GGA-PBE run on Cu5Fe3 in P4mm, no. 99 (remark: doubtful: it includes the strain energy of another functional's geometry) finished: formation energy = 0.1 eV/atom
GGA-PBE run on Ga6PdLi in P4/mmm, no. 123, fixed CePdGa6 cell finished: density of states within about 0.2 eV of the Fermi level = 0.311 states/eV per atom
HSE06@PBE run on ordered AlP0.5As0.5 in R3m, no. 160, uniaxial strain ∥ [0001]: -0.5% finished: calculated band gap = 2.1 eV
GGA-PBE run on Ga2Al3P3As2 in R3m, +1.5% uniaxial strain along [0001] finished: mean transverse strain = -0.273 %